Simulation summary

Within PBEsol, cubic NiTaF₆ (Fm3̄m) is found to have a density of states within about 0.2 eV of the Fermi level of 1.139 states/eV per atom, a spin polarisation near the Fermi level of -69.44 % and a largest spin moment on one atom of 1.065 μB.